Simulation summary

Pt6CdMg3Si2 (R3m) was studied in N12 (remark: doubtful: the average over energy may be far from the value at the Fermi level itself, and can even change the other way), where its electronic density of states near the Fermi level (within about 0.4 eV) equals 0.266 states/eV per atom.
Within HSE, HgSn2PbSe4 (P2/m) is found to have an electronic density of states near the Fermi level (within about 0.4 eV) of 0.190 states/eV per atom.
Within DFT-LDA, ScNi4Cu (F-43m) is found to have an electronic density of states near the Fermi level (within about 0.4 eV) of 0.983 states/eV per atom.
A neutral Ru vacancy (next to 6 Ru, 2 Sb and 6 Ti) in Ti5Ru6Sb (Immm) (24-atom cell) was studied in GGA-PBEsol (remark: doubtful: the average over energy may be far from the value at the Fermi level itself, and can even change the other way), where its electronic density of states near the Fermi level (within about 0.4 eV) equals 0.310 states/eV per atom.
Within r2SCAN+rVV10, a substitutional vanadium dopant (14-fold site) in elemental chromium (Pm-3n) (1/32 substitution) is found to have an electronic density of states near the Fermi level (within about 0.4 eV) of 0.683 states/eV per atom.
Within GGA-PBEsol, strontium incorporated on the europium sublattice (Sr_Eu) in Al4IrEuSi2 (P4/mmm) (1/4 substitution) is found to have an electronic density of states near the Fermi level (within about 0.4 eV) of 0.484 states/eV per atom, a spin polarisation near the Fermi level of 47.80 %, a total spin moment per cell of 20.31 Bohr magnetons and a highest spin magnetic moment among all atomic sites of 6.738 Bohr magnetons.
Within HSE, copper incorporated on the ruthenium sublattice (Cu_Ru) in RuSrGe3 (I4mm) (1/5 substitution) is found to have an electronic density of states near the Fermi level (within about 0.4 eV) of 0.376 states/eV per atom.
Zinc incorporated on the palladium sublattice (Zn_Pd) (next to 2 Au and 10 Pd) in AuPd7 (Fm-3m) (1/28 substitution) was studied in HSE12s, where its electronic density of states near the Fermi level (within about 0.4 eV) equals 0.916 states/eV per atom.
Within vdW-DF3-opt2, hafnium incorporated on the tungsten sublattice (Hf_W) (site 2 of 2) in W2Nb2Ti3N7 (P3m1) (25% Hf doping) is found to have an electronic density of states near the Fermi level (within about 0.4 eV) of 0.446 states/eV per atom.
Within optB86b-vdW, Cd substituting for W (14-fold site) in W (Pm-3n) (1 in 32) is found to have an electronic density of states near the Fermi level (within about 0.4 eV) of 0.479 states/eV per atom.
Co4Ir2MoTa (Amm2) was studied in optB88-vdW, where its electronic density of states near the Fermi level (within about 0.4 eV) equals 0.876 states/eV per atom, its spin polarisation near the Fermi level equals -1.22 % and its highest spin magnetic moment among all atomic sites equals 0.291 Bohr magnetons.
Within r²SCAN, chlorine incorporated on the carbon sublattice (Cl_C) (site 1 of 4) in NbTa7C8 (R-3m) (4.17% Cl doping) is found to have an electronic density of states near the Fermi level (within about 0.4 eV) of 0.306 states/eV per atom.
Ga3NiCo2 (P4/mmm) was studied in r²SCAN, where its electronic density of states near the Fermi level (within about 0.4 eV) equals 0.500 states/eV per atom.
Within LDA (VWN), BiPd6Y (P4/mmm) is found to have an electronic density of states near the Fermi level (within about 0.4 eV) of 0.433 states/eV per atom.
Al6NiCo3Ru2 (Pmmm) was studied in GGA-PBEsol, where its electronic density of states near the Fermi level (within about 0.4 eV) equals 0.475 states/eV per atom.
Cu3AgLa2As4 (C222) was studied in DFT-LDA, where its electronic density of states near the Fermi level (within about 0.4 eV) equals 0.217 states/eV per atom.
Within BLYP, chlorine incorporated on the oxygen sublattice (Cl_O) (next to 2 Ti) in Ti2NbSr3O9 (P-3m1) (1/27 substitution) is found to have an electronic density of states near the Fermi level (within about 0.4 eV) of 0.217 states/eV per atom.
Within DFT-LDA, Cu2LaSb2S2O4 (I4/mmm) is found to have an electronic density of states near the Fermi level (within about 0.4 eV) of 0.359 states/eV per atom.
InRhFeHf (F-43m) was studied in BEEF-vdW, where its electronic density of states near the Fermi level (within about 0.4 eV) equals 0.421 states/eV per atom.
Within GGA-PBEsol, Cu2PtSc4Mg (R-3m) is found to have an electronic density of states near the Fermi level (within about 0.4 eV) of 0.802 states/eV per atom.
Within HSE, a neutral scandium interstitial (Sc_i) in Sc6As3PS2 (C2/m) (supercell size: 36 atoms) is found to have an electronic density of states near the Fermi level (within about 0.4 eV) of 0.332 states/eV per atom.
A neutral gallium-on-antimony antisite defect (Ga_Sb) in GaBAsSb (Pmm2) (supercell size: 32 atoms) was studied in GAM, where its electronic density of states near the Fermi level (within about 0.4 eV) equals 0.092 states/eV per atom.
Within r²SCAN, W4NbTa3 (Pmmm) is found to have an electronic density of states near the Fermi level (within about 0.4 eV) of 0.739 states/eV per atom.
A neutral vacant gallium site (Vac_Ga) in GaTi5Sb2 (I4/mcm) (supercell size: 32 atoms) was studied in GGA-PBEsol, where its electronic density of states near the Fermi level (within about 0.4 eV) equals 1.040 states/eV per atom.